{"compound": "trigonal HfSiO₄ (hafnium orthosilicate)", "space_group": "P-3m1", "method": "PBEsol", "hole eff. mass (directional harmonic avg.) [mₑ]": 1.338}
{"compound": "MgP₂S₆Sn", "system": "nanosheet, -0.8% biaxial strain in its plane", "method": "HSE06@PBE", "computed energy band gap [eV]": 2.6}
{"compound": "hexagonal ordered W₀.₂₅Mo₀.₇₅N", "space_group": "P6₃mc", "method": "LDA", "density of electronic states g(E) within roughly 0.4 eV on either side of the Fermi level [states/eV per atom]": 0.395}
{"compound": "hexagonal ZrN (zirconium mononitride)", "space_group": "P6₃/mmc", "method": "RPBE", "remark": "doubtful", "mean Fermi speed [10⁵ m/s]": 4.507}